Calculated properties

| Crystal | Space group | Case | Method | Remark | Result |
|---|---|---|---|---|---|
| SiC | P-6m2 | -1% uniaxial strain along [0001] | r2SCAN+rVV10 | - | elastic strain energy 0.166 meV per atom; uniaxial stress (+ tensile, − compressive) -0.317 GPa |
| ZrSn2S6 | R-3 | on the lattice of ZrSn2Se6 | r2SCAN+D3(BJ) | - | mean nearest-neighbor separation 2.607 Å; mean S-site bond distance (CN = 3) 2.614 Å |
| RhMoTaTi | No. 216 | - | PBEsol | - | Drude ħω_p (rms average over x, y and z) 4.032 eV; (ρλ)_avg over directions 15.71 10⁻¹⁶ Ω m²; Hill-averaged Poisson ratio 0.303; aggregate compressional wave velocity VP 5.660 km/s; polycrystalline transverse sound velocity 3.007 km/s; Debye temperature ΘD from the average sound velocity 402.8 K |
| Mg5CaSe6 | No. 12 | - | DD-RSH-CAM | - | calculated smallest direct gap 3.764 eV |
| NbTaSrBa3O9 | No. 156 | - | r2SCAN | - | atomic volume 15.6 Å³/atom |
| La2YLuO6 | P21/c | - | PBEsol | - | B0 149 GPa |
| Ba3S2Se | No. 164 | on the lattice of Pb3S2Se | rMGGAC | - | calculated smallest direct gap 2.140 eV |
| TaZr2Te6 | P-3m1 | - | r2SCAN+rVV10 | - | DOS near EF (about ±0.2 eV) 0.420 states/eV per atom |
| 2H-cuprous aluminate | No. 194 | +1.6% biaxial strain in the (10-10) plane, other dimensions held | HSE06 | - | frequency of the lowest Γ-point optical mode (negative values denote imaginary frequencies) 79.12 cm^-1 |
| Pb4SeTe3 | No. 123 | - | LDA | without LO-TO splitting | highest Γ-point phonon frequency 116 cm^-1 |
| InTi2YC | No. 123 | - | r2SCAN | - | theoretical density 5.785 g/cm3; mean nearest-neighbor separation 2.387 Å; a-axis lattice constant 4.326 Å; lattice parameter c 4.778 Å; mean Y-site bond distance (CN = 2) 2.389 Å |
| YSbV2O8 | No. 119 | - | PBEsol | - | atomic volume 13.3 Å³/atom |